Relaxed structures from a DFT study of the aqueous cleavage of the Si-H bond of Si(SiH3)F2-H (a cluster model of silicon) by water (helped by NH3); 3 further explicit waters

They can include metastable forms and fragments. Learned potentials proposed many of the starting structures.

The reactants' complex (2 F, 15 H, 1 N, 4 O and 2 Si atoms, singlet), relaxed in B3LYP-D4 in a continuum of water:
24
pbc="F F F"
F 0.927 -1.463 -3.245
Si 0.369 -0.353 -2.172
F -0.185 -1.331 -0.999
Si 2.228 0.917 -1.529
H -0.766 0.255 -2.884
O -0.648 1.332 -0.456
N 1.606 -1.605 1.667
O -0.142 0.416 2.017
O -3.275 0.487 -0.608
O -2.735 -0.661 1.936
H 2.437 0.815 -0.066
H 3.447 0.435 -2.231
H 1.987 2.333 -1.904
H -0.422 1.096 0.485
H 1.659 -2.301 2.414
H -3.013 -0.327 1.057
H 2.563 -1.299 1.478
H 1.279 -2.09 0.828
H 0.552 -0.327 1.941
H 0.157 1 2.73
H -0.524 2.289 -0.536
H -3.321 -0.157 -1.331
H -1.83 -0.296 2.046
H -2.352 0.833 -0.637

The products' complex (2 F, 15 H, 1 N, 4 O and 2 Si atoms, singlet), relaxed in B3LYP-D4 in a continuum of water:
24
pbc="F F F"
F -1.895 0.079 -2.87
Si -0.536 0.235 -1.977
F 0.437 -0.857 -2.705
Si 0.339 2.364 -2.389
H 2.283 -0.155 -0.067
O 1.24 -0.612 3.006
N 0.252 -2.233 0.889
O -3.152 -0.589 0.751
O 0.16 1.406 1.511
O -0.787 -0.135 -0.467
H -0.567 3.392 -1.814
H 1.673 2.491 -1.748
H 0.48 2.613 -3.848
H 0.89 0.188 2.535
H 2.202 -0.497 3.018
H -0.478 -2.884 1.192
H 0.962 -2.748 0.36
H 0.691 -1.78 1.722
H -3.822 -0.728 0.066
H -2.312 -0.416 0.252
H 2.928 -0.396 -0.39
H -0.594 1.855 1.92
H -0.226 0.87 0.765
H -0.168 -1.465 0.287

An intermediate (2 F, 15 H, 1 N, 4 O and 2 Si atoms, singlet), relaxed in B3LYP-D4 in a continuum of water:
24
pbc="F F F"
F -1.615 -0.936 1.91
Si 0.072 -0.414 2.008
F 1.787 0.088 2.078
Si -0.582 1.687 1.155
H 0.097 -0.699 3.464
O -0.727 -1.642 -1.51
N 0.889 0.467 -2.339
O 2.85 0.793 -0.327
O -3.166 -0.901 -0.335
O 0.484 -1.684 0.962
H 0.494 2.717 1.147
H -1.067 1.558 -0.249
H -1.719 2.249 1.94
H 0.232 -0.313 -2.068
H -1.645 -1.383 -1.267
H 1.437 -1.749 0.796
H 1.352 0.239 -3.224
H 1.61 0.602 -1.59
H 2.521 0.573 0.572
H 3.152 1.712 -0.266
H -2.698 -0.937 0.527
H -3.824 -1.61 -0.295
H -0.29 -1.751 -0.632
H 0.356 1.335 -2.457
